At the anisotropic Eliashberg theory in PBEsol level, Mo2AlB in P63/mmc shows a Tc obtained by solving the anisotropic Eliashberg equations of 0.2 K.